Computed values

With DFT-PBE, we obtain for ordered MoSSe0.5Te0.5 in P3m1, trigonal (remark: doubtful: it includes the strain energy of another functional's geometry) an E_f of -0.62 eV/atom.
With DFT-r2SCAN, we obtain for vanadium molybdenum silicide (VMoSi4) in C2/m, monoclinic an E_f of -0.42 eV/atom.
With rev-vdW-DF2, we obtain for ordered Sn0.5Ge0.5Se0.25Te0.75 in Pm, monoclinic an E_f of -0.20 eV/atom.
Calculations on Zn5CdSe3Te3 in P3m1, trigonal with r2SCAN+rVV10 yield an E_f of -0.62 eV/atom.